compound & space group & system & functional & result \\
\hline
LiTaF3 & P6_3/mmc & -1.6% uniaxial deformation along [1-100] & r²SCAN & average DOS within approximately ±0.2 eV of the Fermi level 0.964 states/eV per atom; ΔE vs. the undeformed cell -0.012 meV atom⁻¹; applied uniaxial stress (σ > 0 for tension) -0.010 GPa \\
HfTi3Si2Ge2 & Pm & - & LDA & average DOS within approximately ±0.2 eV of the Fermi level 0.280 states/eV per atom \\
Ti6BSi2 & P-62m & +3% (0001) biaxial strain & PBE & average DOS within approximately ±0.2 eV of the Fermi level 0.635 states/eV per atom; ΔE vs. the undeformed cell 22.56 meV atom⁻¹; mean in-plane stress σ_∥ (positive = tensile) 7.870 GPa \\
Co3Fe5 & Cmm2 & at 12 GPa & PBEsol & average DOS within approximately ±0.2 eV of the Fermi level 1.169 states/eV per atom; spin polarization near the Fermi level -25.45 %; maximum spin magnetic moment on a single atom 2.410 μB \\